First-principles data

Calculations on a sheet of 2H-SnS2 (P-3m1) (2 layers) with PBEsol+D3(BJ) yield an electron affinity of 5.17 eV. Measurements on SnS2 (P-3m1) find an electron affinity of 4.24 eV.
Calculations on trigonal ordered Cd<sub>0.5</sub>Zn<sub>0.5</sub>Te (11-20) (P3m1) (4.5 Å film) with HSE06@PBE yield an electron affinity of 3.01 eV.
Calculations on tetragonal ZrSiO<sub>4</sub> (100) (I-4m2) (3.7 Å film) with PBE yield an electron affinity of 3.53 eV.
Calculations on monoclinic AuRbI<sub>3</sub> (100) (C2/m) (11.7 Å film) with rVV10 yield an electron affinity of 4.45 eV.
Calculations on the (001) surface of BaCO3 (Pnma) (4.4 Å film) with PBE+D3(BJ) yield an electron affinity of 0.93 eV.
With WC, we obtain for pseudobrookite Ti<sub>2</sub>MgO<sub>5</sub> (001) (10.0 Å film) an electron affinity of 3.71 eV.
Calculations on trigonal Al<sub>2</sub>InP<sub>3</sub> (11-20) (P3m1) (6.0 Å film) with PBE yield an electron affinity of 4.88 eV.
Calculations on tetragonal ordered Sc<sub>0.5</sub>Al<sub>0.5</sub>N (110) (P4/mmm) (8.7 Å film) with HSE06 yield an electron affinity of 1.84 eV.
With r2SCAN, we obtain for scheelite ThGeO<sub>4</sub> (001) (11.5 Å film) an electron affinity of 2.51 eV.
With LDA, we obtain for the (11-20) surface of ilmenite NaSbO3 (R-3) (10.7 Å film) an electron affinity of 5.23 eV.
Calculations on a (100) film of InGaAs2 (about 12 Å thick ({11-20} on the underlying hexagonal axes), with P for the outermost As) with PBEsol yield an electron affinity of 4.17 eV.
Calculations on a nanosheet of trigonal CuI (P3m1) (3 layers) with r2SCAN yield an electron affinity of 2.75 eV. Experimentally, CuI (F-43m) has an electron affinity of 3 eV.
With PBE, we obtain for the (001) surface of scheelite-type LuVO4 (I41/a) (8.2 Å film) an electron affinity of 4.82 eV.
With HSE06@PBE, we obtain for the (100) surface of alpha-cristobalite-like CO2 (P41212) (8.2 Å film) an electron affinity of 3.53 eV.
Calculations on the (010) surface of ScAl3N4 (Cm) (6.4 Å film) with optB88-vdW yield an electron affinity of 2.48 eV.
With LDA, we obtain for a nanosheet of trigonal GaTlS<sub>2</sub> (P3m1) (2 layers) (remark: doubtful) an electron affinity of 6.36 eV.
Calculations on the (010) surface of KCNS (Pbcm) (13.1 Å film) with r2SCAN yield an electron affinity of 1.56 eV.
With PBEsol, we obtain for the (010) surface of ZrGeO4 (Cmmm) (16.7 Å film) an electron affinity of 6.19 eV.
Calculations on orthorhombic ordered Mg<sub>0.5</sub>Zn<sub>0.5</sub>O (010) (Pmc2<sub>1</sub>) (11.2 Å film) with PBEsol yield an electron affinity of 3.44 eV.
With HSE06@PBE, we obtain for the (100) surface of SnGeSi4 (Imm2) (6.0 Å film, hydrogen-capped) an electron affinity of 3.14 eV.
With r2SCAN, we obtain for a (110) film of LiSi2N3 (about 9 Å thick (on the ordered crystal's own axes), with Ag for the outermost Li) an electron affinity of 2.48 eV.
With r2SCAN, we obtain for trigonal NaSbTe<sub>2</sub> (11-20) (P3m1) (13.0 Å film) (remark: doubtful: the cells may differ in a second way, such as a distortion that only some of them made, so their differences needn't come from the stated change) an electron affinity of 4.37 eV.
Calculations on rock-salt NaCl (110) (21.8 Å film) with PBE+D4 yield an electron affinity of 1.90 eV. Experiment gives NaCl (Fm-3m) an electron affinity of 0.5 eV (single crystal, from Ag vacuum threshold minus Ag contact barrier, internal photoemission threshold).
Calculations on tetragonal ZnBeO<sub>2</sub> (110) (I-42d) (9.0 Å film) with LDA yield an electron affinity of 4.00 eV.
With HSE06@PBE, we obtain for the (001) surface of beta-TaNO (P21/c) (5.1 Å film) an electron affinity of 4.06 eV.
Calculations on monoclinic Zn<sub>5</sub>HgTe<sub>6</sub> (010) (Cm) (13.0 Å film) with r2SCAN yield an electron affinity of 3.64 eV.
Calculations on orthorhombic ordered Sc<sub>0.5</sub>Ga<sub>0.5</sub>N (010) (Pmmn) (4.5 Å film) with revTPSS yield an electron affinity of 2.14 eV.
With HSE06@PBE, we obtain for a nanosheet of Ge<sub>2</sub>PBr an electron affinity of 3.97 eV.
Calculations on trigonal HgCd<sub>2</sub>S<sub>2</sub>Se (11-20) (P3m1) (8.5 Å film) with HSE06@PBE yield an electron affinity of 4.42 eV.
Calculations on trigonal ordered AlAs<sub>0.5</sub>P<sub>0.5</sub> (11-20) (P3m1) (7.8 Å film) with rSCAN yield an electron affinity of 3.92 eV.
Calculations on 2H-AlP (10-10) (16.7 Å film) with PBEsol yield an electron affinity of 3.99 eV.
Calculations on a sheet of Ga8Se5S3 with r²SCAN+D3(BJ) (remark: doubtful) yield an electron affinity of 3.60 eV.